Simulation summary

compound; system; functional; remark; N↑ − N↓ summed over all Hg atoms [electrons]; N↑ − N↓ summed over all N atoms [electrons]; N↑ − N↓ summed over all Si atoms [electrons]
beta-trisilicon tetranitride; Hg on the Si site, -3 charge state, S = 1/2, symmetry close to Cs; DFT-HSE06; this charge is never the stable one; 0.46; 0.50; 0.05